Simulation summary

Within DFT-r2SCAN, Ru at the coincidence interface of Mo(110) with Ru(0001) (on the Mo site 1.2 Å from the interface, 1 solute atom per 1.05 nm², 15:16 surface cell match, 24.7° rotation, Ru strained by 3% and 0.9%) (remark: not checked against measurements; an idealized interface, with no sites tried inside the Ru) is found to have a segregation energy from a substitutional site in bulk Mo (negative if bound) of -0.31 eV.
Y at the Σ3 (112)[1-10] symmetric tilt grain boundary in bcc Mo (substituting for Mo 1.4 Å from the boundary plane, one solute atom per 0.73 nm²) was studied in DFT-r2SCAN (remark: this method missed its lab check), where its segregation energy from a substitutional site in bulk Mo (negative if bound) equals -0.20 eV.
Ga segregant at the O-terminated Mo(110)/SiO2(0001) coincidence interface (SiO2 as α-quartz) (area per solute 1.19 nm², supercell with 17:6 surface cells, rotation angle 4.7°, in-plane strains in SiO2 of -0.9% and -4.3%) was studied in DFT-PBEsol (remark: not checked against measurements; an idealized interface, with no sites tried inside the SiO2; the partner has distorted), where its segregation energy from a substitutional site in bulk Mo (negative if bound) (most stable site) equals -0.84 eV.
P solute at the CSL-matched Mo(110)‖Ti(0001) interface (on the Mo site 1.2 Å from the interface, 1 solute atom per 1.05 nm², 15:14 surface cell match, 0.4° rotation, Ti strained by 1.4% and -0.6%) was studied in DFT-r2SCAN (remark: not checked against measurements; an idealized interface, with no sites tried inside the Ti; the partner has distorted), where its segregation energy from a substitutional site in bulk Mo (negative if bound) equals -1.03 eV.
Within r2SCAN+rVV10, Co at the coincidence interface of Mo(110) with two sheets of graphene (substituting on the most open Mo site, one solute atom per 1.12 nm², matched at 16:22 surface cells, rotated by 6.2°, graphene strained by -0.1% and -2.6%) (remark: not checked against measurements; an idealized interface, with no sites tried inside the graphene) is found to have a segregation energy from a substitutional site in bulk Mo (negative if bound) of -0.59 eV.
Within DFT-r2SCAN, Hf at the Mo/β-Si3N4 coincidence phase boundary, (110) plane of Mo against (0001) plane of β-Si3N4 (lowest-energy interstitial site, 1 solute per 1.05 nm², 15:2 surface-cell coincidence, twist 19.5°, Si3N4 strain 3.6% and 1.5%) (remark: not checked against measurements; an idealized interface, with no sites tried inside the Si3N4) is found to have a segregation energy from a substitutional site in bulk Mo (negative if bound) of -0.81 eV.
Bi segregated to the coincidence interface between Mo(001) and TiN(001) (substitutional at the Mo site under greatest compression, 0.79 nm² per solute, 8:9 supercell matching, rotation 45°, in-plane strain in TiN of -0.7% and -0.7%) was studied in DFT-r2SCAN (remark: not checked against measurements; an idealized interface, with no sites tried inside the TiN), where its segregation energy from a substitutional site in bulk Mo (negative if bound) equals -0.14 eV.
the Si impurity at the Mo(110)/bcc-Ta(110) coincidence-site-lattice interface (replacing the most compressed Mo, coverage one solute atom per 0.63 nm², 9:8 matching of surface cells, rotation 19.5°, Ta strain 1.1% and 1.1%) was studied in DFT-r2SCAN (remark: not checked against measurements; an idealized interface, with no sites tried inside the Ta; an atom of the conductor has entered the other material), where its segregation energy from a substitutional site in bulk Mo (negative if bound) equals -0.01 eV.
interfacial Y in the Mo(110)/Al2O3(0001) coincidence interface (alpha polymorph of Al2O3, Al-terminated) (area per solute 0.77 nm², supercell with 11:4 surface cells, rotation angle 7.1°, in-plane strains in Al2O3 of 2.4% and -3.9%) was studied in RPBE (remark: not checked against measurements; an idealized interface, with no sites tried inside the Al2O3; the cell's two interfaces act on each other across the thin layer), where its segregation energy from a substitutional site in bulk Mo (negative if bound) (most stable site) equals -3.37 eV.